DFT-r2SCAN gives Si substituting for Ga in Co2Ga2Sn (P-3m1) (8.33% Si) a cell parameter a of 4.181 angstrom, a c-axis lattice parameter of 4.848 angstrom, an average of the 11 shortest interatomic distances from the doping site of 2.683 angstrom and a per-atom volume change ΔV/V_0 of -0.612 %.
DFT-PBEsol predicts that Lu_Ba in triclinic Ba2 La1 O6 Ru1 (P1̄, No. 2) (dopant: Lu, 25%) (remark: not the ground state) has a cell parameter a of 5.886 angstrom, a lattice parameter b of 5.884 angstrom, a c-axis lattice parameter of 5.885 angstrom, an average of the 12 shortest interatomic distances from the doping site of 2.849 angstrom and a per-atom volume change ΔV/V_0 of -3.609 %.
DFT-r2SCAN predicts that Ni_Ir in tetragonal Ir1 Ru1 (I4₁/amd, No. 141) (site fraction 1/16) has a cell parameter a of 3.811 angstrom, a c-axis lattice parameter of 7.617 angstrom, an average of the 12 shortest interatomic distances from the doping site of 2.680 angstrom and a per-atom volume change ΔV/V_0 of -0.674 %.
DFT-PBEsol predicts that Cr_Mn in rhombohedral Fe4 Mn1 (R3̄m, No. 166) (site fraction 1/7) (remark: doubtful) has a cell parameter a of 3.935 angstrom, a c-axis lattice parameter of 12.07 angstrom, an average of the 8 shortest interatomic distances from the doping site of 2.412 angstrom and a per-atom volume change ΔV/V_0 of 0.263 %.
DFT-r2SCAN gives Mn substituting for Fe in FeNi6Ge (P4/mmm) (1 in 4) a cell parameter a of 3.538 angstrom, a c-axis lattice parameter of 7.041 angstrom, an average of the 12 shortest interatomic distances from the doping site of 2.507 angstrom and a per-atom volume change ΔV/V_0 of 0.363 %.
DFT-PBEsol gives tetragonal Ca1 O6 Sr2 Tc1 (I4/m, No. 87) a cell parameter a of 5.678 angstrom, a c-axis lattice parameter of 8.289 angstrom, a ρ of 5.086 g/cm³, a mean nearest-neighbor separation of 2.068 angstrom and a mean Sr–neighbor distance (12 nearest neighbors) of 2.891 angstrom.
DFT-HSE06 gives Ca_Sr (site 2 of 2) in orthorhombic Ba3 O7 Sr4 (Immm, No. 71) (site fraction 1/8) a cell parameter a of 3.742 angstrom, a lattice parameter b of 5.305 angstrom, a c-axis lattice parameter of 26.33 angstrom, an average of the 6 shortest interatomic distances from the doping site of 2.559 angstrom and a per-atom volume change ΔV/V_0 of -1.172 %.
DFT-r2SCAN predicts that tetragonal Ca1 In1 N1 (P4/nmm, No. 129) has a cell parameter a of 3.657 angstrom, a c-axis lattice parameter of 8.222 angstrom, a ρ of 5.102 g/cm³, a mean nearest-neighbor separation of 2.171 angstrom and a mean Ca–neighbor distance (5 nearest neighbors) of 2.548 angstrom.
DFT-r2SCAN predicts that Ga4AsSb3 (I-42m) has a cell parameter a of 6.026 angstrom and a c-axis lattice parameter of 11.99 angstrom.
DFT-r2SCAN gives Be_Al in cubic Al12 W1 (Im3̄, No. 204) (dopant: Be, 2.08%) a cell parameter a of 7.522 angstrom, an average of the 11 shortest interatomic distances from the doping site of 2.744 angstrom and a per-atom volume change ΔV/V_0 of -0.642 %.
DFT-r2SCAN gives W_Pd in delta-Pd₂Al₃ (P3̄m1, No. 164) (site fraction 1/18) a cell parameter a of 4.224 angstrom, a c-axis lattice parameter of 5.189 angstrom, an average of the 11 shortest interatomic distances from the doping site of 2.692 angstrom and a per-atom volume change ΔV/V_0 of 0.783 %.
DFT-r2SCAN predicts that trigonal Co5 Ni6 Pt3 (P3m1, No. 156) has a cell parameter a of 2.592 angstrom and a c-axis lattice parameter of 28.79 angstrom.
DFT-r2SCAN predicts that B substituting for N (site 4 of 4) in Ta3Nb4N7 (I4/mmm) (14.3% B) has a cell parameter a of 3.104 angstrom, a c-axis lattice parameter of 31.70 angstrom, an average of the 6 shortest interatomic distances from the doping site of 2.191 angstrom and a per-atom volume change ΔV/V_0 of 1.788 %.
DFT-r2SCAN gives monoclinic Hg1 I4 Sn1 Tl2 (C2/m, No. 12) a cell parameter a of 14.56 angstrom, a lattice parameter b of 4.711 angstrom, a c-axis lattice parameter of 10.05 angstrom and a lattice angle β of the conventional cell of 112.3 degrees.
DFT-r2SCAN predicts that tetragonal Al1 Pt1 Ru1 Ti1 (P4mm, No. 99) has a cell parameter a of 3.141 angstrom, a c-axis lattice parameter of 5.855 angstrom, a ρ of 10.67 g/cm³, a mean nearest-neighbor separation of 2.639 angstrom and a shortest interatomic contact of 2.626 angstrom.
DFT-r2SCAN gives Sr_Hf in tetragonal Ge1 Hf2 (I4/mcm, No. 140) (site fraction 1/16) a cell parameter a of 6.663 angstrom, a c-axis lattice parameter of 5.342 angstrom, an average of the 15 shortest interatomic distances from the doping site of 3.293 angstrom and a per-atom volume change ΔV/V_0 of 2.928 %.